First-principles data

We ran r²SCAN-D4//ωB97X-D3(BJ) on the gas-phase dissociation Al(nPr)Cl → AlCl + nPr (remark: not checked against measurements) and found that its bond dissociation energy D_0 is 1.39 eV.